First-principles data

crystal, symmetry, case, method, remark, orientationally averaged effective hole mass (harmonic average) [m0]
ordered Mg0.5Zn0.5SiN2, P21, "ε_[001] = -4.5%, uniaxial", DFT-PBE, doubtful, 1.447
ScPO4, I-4, +0.8% biaxial strain in the (001) plane, DFT-PBEsol, doubtful, 2.003